Simulation summary

According to DFT (PBEsol), Sc₃PbSe₄ (space group Pm-3m) has a bulk modulus K of 77 GPa.